DFT results

Compound & Space group & Case & Functional & Remark & Isotropic ¹³C hyperfine coupling a [MHz] & Axial ¹³C hyperfine coupling b (A∥ = a + 2b) [MHz] \\
\hline
4H-SiC & P63mc & B on C's site next to interstitial F, 4H polytype, charge +1, spin 1/2, on the quasi-cubic site of C, about Cs symmetry, nucleus: C with 4 Si at 1.89 to 1.90 Å, 3.05 Å from the atom with the most spin, mean of 2 alike & r²SCAN on HSE06 geometries & in a test radical the isotropic part was over 25% off the all-electron value & 16.0 & 5.66 \\
cubic diamond (carbon) & - & As on a lattice site (AsC), charge 0, spin 1/2, about C3v symmetry, nucleus: C with 4 C at 1.54 to 1.56 Å, 2.96 Å from the atom with the most spin, mean of 3 alike & r²SCAN on HSE06 geometries & the cell is far too small for this state; in a test radical the isotropic part was over 25% off the all-electron value & 38.5 & 0.89 \\